{"formula": "Ag2ZnIn2S5", "sg": "Cm", "case": "Cu interstitial defect", "xc": "the study of a defect (r2SCAN, against HSE06's band edges)", "formation energy of the defect with the Fermi level at mid-gap, under growth conditions that favour it [eV]": 0.70, "formation energy of the interstitial with the Fermi level at midgap, referenced to the pure element [eV]": 0.45}
{"formula": "Sc2Se2S", "sg": "C2/m", "case": "Cd interstitial defect", "xc": "the study of a defect (r2SCAN, against HSE06's band edges)", "formation energy of the defect with the Fermi level at mid-gap, under growth conditions that favour it [eV]": -0.22, "formation energy of the interstitial with the Fermi level at midgap, referenced to the pure element [eV]": -0.24}
{"formula": "In2Se5", "sg": "C2/m", "case": "Sb-on-Se substitution", "xc": "the study of a defect (r2SCAN+rVV10, against HSE06's band edges, with one trapped carrier's self-interaction removed)", "formation energy of the defect with the Fermi level at mid-gap, under growth conditions that favour it [eV]": 0.47}
{"formula": "Cd2Ge2AsP3", "sg": "C2", "case": "S interstitial defect", "xc": "the study of a defect (r2SCAN, against HSE06's band edges)", "formation energy of the defect with the Fermi level at mid-gap, under growth conditions that favour it [eV]": 2.32, "formation energy of the interstitial with the Fermi level at midgap, referenced to the pure element [eV]": 1.11}